tetragonal ordered Sr2ScTa0.5Nb0.5O6 in I4/mmm, no. 139; PBE (remark: doubtful: it includes the strain energy of another functional's geometry); energy of mixing from Sr2ScTaO6 and Sr2ScNbO6 in the P4/mmm structure: -0.006 meV/atom